Simulation summary

MgS (magnesium sulfide) [P42/mnm] was studied in LDA, where its calculated energy gap equals 3.29 eV.
Within r2SCAN+D3(BJ), InAl3AsSb3 [Cm] (under 3 GPa) is found to have a calculated energy gap of 0.81 eV.
Experimentally, ZnSe (P63mc) has a band gap of 2.8 eV (wurtzite, 300 K, direct). Within HISS, wurtzite ZnSe [P63mc] is found to have a calculated energy gap of 2.90 eV.
LaAuAs [P3m1] was studied in r2SCAN, where its calculated energy gap equals 0.00 eV.